LaRuSn (C2/m), (001) surface, 14.9 Å film by r²SCAN → DOS near EF (about ±0.2 eV) 0.426 states/eV per atom
Al3CoTa2(10-10) surface (P63/mmc), 4.4 Å thick layer by r²SCAN → DOS near EF (about ±0.2 eV) 0.655 states/eV per atom, spin polarization around the Fermi energy -8.60 %, largest local spin magnetic moment μ_spin 1.081 Bohr magnetons